Computed values

Task: estimate the PBEsol result for triclinic In2Ga2Al2P3Sb2As (space group P1).
Answer: formation energy -0.19 eV/atom